Within optB88-vdW//rev-vdW-DF2, Rh(111) with adsorbed cyclo-C(CHCH)CHCHCHCH (remark: the same calculation in rev-vdW-DF2 missed its lab check) is found to have a formation energy (reference species: CH4(g), H2(g)) of 5.70 eV.
Within RPBE//rev-vdW-DF2, BN on the Al/Co-terminated (110) surface of CoAl (remark: the same calculation in rev-vdW-DF2 missed its lab check) is found to have a formation energy E_f with respect to gaseous BH3, NH3 and H2 of -0.44 eV.
Within hybrid DFT (HSE06), the N dopant at the O site of amorphous In-Zn-O with cation ratio In:Zn = 5:1 (at an O site originally bonded to In at 2.08 Å, In at 2.13 Å, In at 2.17 Å, In at 2.27 Å, Fermi level at the conduction band minimum, against ½N2 and ½O2) (remark: a learned potential made the glass; not checked against measurements, and a related check on crystals missed; a single hole may be bound too weakly; one site in one model) is found to have a formation energy of the defect in the 0 charge state of 5.06 eV.
interstitial H near the interface of Si2N2O on Si(001) (4.5 Å into the amorphous Si2N2O from interface 2, bonded to 1 N at charge +1, bonded to 2 Si at charge -1, Fermi level at the VBM of Si, against H2 molecules) was studied in DFT (r2SCAN) (remark: one site in one model; its depth differs with its charge; not checked against measurements), where its formation energy, charge state +1 equals -1.04 eV.
the O-site F dopant in amorphous InGaZnO (In/Ga/Zn = 1/2/1) (at an O site originally bonded to Zn at 1.87 Å, Zn at 1.91 Å, In at 1.99 Å, Fermi level at the conduction band minimum, against ½F2 and ½O2) was studied in hybrid DFT (HSE06) (remark: a learned potential made the glass; not checked against measurements; one site in one model; the ion has left its site, so it's more like an interstitial near a neutral vacancy; includes a lasting rearrangement of the glass), where its formation energy of the defect in the -1 charge state equals -0.19 eV.
Within DFT (r2SCAN), O_i in a-Ga2O3 (at a site where it rests at charge 0 as a peroxide ion, with O bonded to Ga at 1.92 Å, Ga at 2.08 Å, and O bonded to Ga at 1.89 Å, Ga at 2.10 Å, Fermi level at the conduction band minimum, against ½O2) (remark: a learned potential made the glass; not checked against measurements, and a related check on crystals missed; one site in one model; includes a lasting rearrangement of the glass) is found to have a formation energy of the defect in the -2 charge state of -1.75 eV.
Within RPBE//rev-vdW-DF2, COH adsorbed on Mo/Si-terminated tetragonal MoSi2(110) (remark: the same calculation in rev-vdW-DF2 missed its lab check) is found to have a formation energy E_f with respect to gaseous CH4, H2O and H2 of 1.86 eV.
Within RPBE//rev-vdW-DF2, O adatom on Al/Rh-terminated RhAl(110) (remark: the same calculation in rev-vdW-DF2 missed its lab check) is found to have a formation energy (reference species: H2O(g), H2(g)) of -0.13 eV.